Computed values

With DD-PBE0 on HSE06 geometries, we obtain for an Au dopant on a Zr site in baddeleyite (zirconia) (charge 0, spin 1/2, about C1 symmetry, nucleus: Zr with 7 O at 2.08 to 2.18 Å, 2.08 Å from the atom with the most spin) (remark: this charge is never the stable one; the isotropic part lacks core polarization) an axial ⁹¹Zr hyperfine coupling b (A∥ = a + 2b) of -0.47 MHz.